Calculated properties

We ran PBEsol+DMFT on Fe3Co3Ni (space group I4mm, No. 107) and found that its largest paramagnetic-state d-shell local moment at long times is 2.091 μB and its maximum instantaneous local moment of a d shell is 2.531 μB.